Calculated properties

Crystal  Symmetry  Case  Functional  Atomic volume [Å3/atom]
Hf2NbS8Zr  P3m1  +1.6% uniaxial strain along [1-100]  r2SCAN+D3(BJ)  21.8